t-barium tetrafluorostannate | r2SCAN+D3(BJ) | average volume per atom 16.8 Å^3/atom
PdPt₃S₄ [Fmmm] | DFT-PBEsol | average volume per atom 18.3 Å^3/atom